First-principles data

DFT-r2SCAN run on intermetallic HfPd2Al5 (I4/mmm) finished: bulk modulus B0 = 134 GPa
DFT-r2SCAN run on Zr3Ga5 (Cmcm) finished: bulk modulus B0 = 120 GPa